Computed values

At the r²SCAN level, Sc5MgGa3 (space group P6_3/mcm, #193) shows a ρ_calc of 4.22 g/cm³, a formation energy with respect to competing phases of 7 meV/atom, a cohesive energy of the solid of 3.91 eV per atom and a density of states at the Fermi level of 0.62 per eV per atom. According to r²SCAN, PbSe2 (lead diselenide) (space group I4/mcm, #140) has a B_0 of 51 GPa. According to r²SCAN, CaSnSe2 (space group R-3m, #166) has an enthalpy of formation of -1.32 eV per atom. At the r²SCAN level, ScC (scandium monocarbide) (space group Pnma, #62) shows a modulus of rigidity (G) of 103 GPa and a Young's modulus E of 254 GPa. According to r²SCAN, the (110) Bi7Ta3O18 surface (space group C2/m, #12) has a surface energy γ of 0.81 J/m^2. At the r²SCAN level, ScSn3 (space group Cmcm, #63) shows a ρ_calc of 6.74 g/cm³, a formation energy with respect to competing phases of 27 meV/atom, a cohesive energy of the solid of 3.78 eV per atom and a density of states at the Fermi level of 0.37 per eV per atom. At the G0W0 with spin-orbit coupling level, Cs2NaAsBr6 (space group Fm-3m) shows a calculated band gap of 4.12 eV. According to GGA-PBEsol, Fe6ZnInN2 (space group Fm-3m, #225) has a B_0 of 207 GPa. At the r2SCAN+U level, Cu5Cr2O10 (space group P-1, #2) shows a ρ_calc of 4.80 g/cm³ and a formation energy with respect to competing phases of 71 meV/atom. At the r²SCAN level, Zr35N40S (space group P1, #1) (NM calculation) shows a ρ_calc of 6.56 g/cm³, a cohesive energy of the solid of 7.00 eV per atom and a density of states at the Fermi level of 0.216 per eV per atom. At the an estimate of Ce³⁺'s light (r2SCAN+U ΔSCF and a learned potential's force constants) level, Sr2Al2SiO7 (space group P21) shows an estimated Stokes shift of the Ce³⁺ emission of 0.21 eV and an estimated spectral width of each of the two luminescence bands of trivalent cerium at 300 K of 191 meV. At the TASK level, Ag2Zn(CO3)2 (space group R-3, #148) shows a calculated difference between the minimum direct gap and the fundamental gap with the TASK functional of 0.38 eV. According to r²SCAN, MgTi3N4 (space group I4/mmm, #139) has a B_0 of 267 GPa. According to HSE, PbZrO3 (PZO) (space group Pbam, #55) has an enthalpy of formation of -2.54 eV per atom. According to r²SCAN, ThFeAl4 (space group Cmcm, #63) has a V/N of 18.3 Å^3/atom. At the r²SCAN level, NbRh4In3 (space group Im-3m, #229) shows a V/N of 16.3 Å^3/atom. At the HSE level, Sr4GeN4 (space group P21/c) shows a calculated band gap of 1.82 eV. According to r²SCAN, a neutral vacancy on the oxygen sublattice (V(O)) in BiIr2O6 (space group P-31m, #162) (O-rich growth conditions) has an energy of formation of 2.98 eV. At the r²SCAN level, MgGaAlS4 (space group I-4, #82) shows a V/N of 22.1 Å^3/atom. At the r²SCAN level, Al2Se2S (space group Cc, #9) shows a B_0 of 33 GPa. At the r²SCAN level, the (001) HfTe4 surface (space group P2_1/m, #11) shows a surface energy γ of 0.03 J/m^2. At the r²SCAN level, NaLaPdO3 (space group C2/m) shows a B_0 of 83 GPa. According to r2SCAN+rVV10, Zn2TaN3 (space group Pmc2_1, #26) has a modulus of rigidity (G) of 50 GPa and a Young's modulus E of 133 GPa. According to r²SCAN, Sc2BiTe (space group P63/mmc) has a B_0 of 66 GPa. According to r²SCAN, Ag8Hg4Ge3VO16 (space group Cm, #8) has a V/N of 15.3 Å^3/atom. According to derived from HSE06, and from the study of doping limits (r2SCAN+rVV10, against HSE06's band edges), Ba2Ca2As2O (space group I4/mmm, #139) has a Fermi energy range ΔE_F between the two doping limits of 3.06 eV. According to GGA-PBEsol, the (11-20) surface of CaCd4Te5 (space group P3m1) has a surface energy γ of 0.24 J/m^2. According to r2SCAN+rVV10, CaHg3Se4 (space group P-43m, #215) has a net magnetic moment μ of 0.00 Bohr magnetons per atom. According to HSEsol, Zn8Ge8Sb15S (space group C2, #5) has a V/N of 27.4 Å^3/atom. According to r²SCAN, Mn2NbS6 (space group C2/m, #12) has a B_0 of 28 GPa. According to r²SCAN, ThMn2Si2 (space group I4/mmm) has a ρ_calc of 7.49 g/cm³, a formation energy with respect to competing phases of -104 meV/atom, a cohesive energy of the solid of 4.98 eV per atom and a density of states at the Fermi level of 0.36 per eV per atom. According to HSE, Ge2Te3 (space group P-3, #147) has a calculated direct band gap of 1.99 eV and a calculated E_gap with SO coupling of 1.87 eV.